tetragonal magnesium lead oxide MgPb3O4 (space group I4mm) (+2.25% (001) biaxial strain, out-of-plane dimension fixed) was studied in DFT-LDA, where its ΔE vs. the undeformed cell equals 9.501 meV atom⁻¹ and its average of the two in-plane principal stresses (tension taken as positive) equals 3.512 GPa. Within DFT (r2SCAN), CoNiGeSi (space group Pmm2) (-3% biaxial strain in the (100) plane, other dimensions held) (remark: doubtful) is found to have a ΔE vs. the undeformed cell of 32.30 meV atom⁻¹. Within PET-MAD-S 1.6 (machine-learned potential), trigonal Au-Cu-Sn compound AuCuSn2 (space group P-3m1) (+1.6% (0001) biaxial strain, out-of-plane dimension fixed) is found to have a ΔE vs. the undeformed cell of 5.807 meV atom⁻¹ and an average of the two in-plane principal stresses (tension taken as positive) of 2.723 GPa. trigonal titanium chromium aluminum carbide TiCr3Al2C2 (space group P3m1) (uniaxially strained by +2% along [11-20]) was studied in MACE-MPA-0 (machine-learned potential), where its ΔE vs. the undeformed cell equals 3.641 meV atom⁻¹ and its stress along the uniaxial loading direction (positive for tension) equals 4.922 GPa.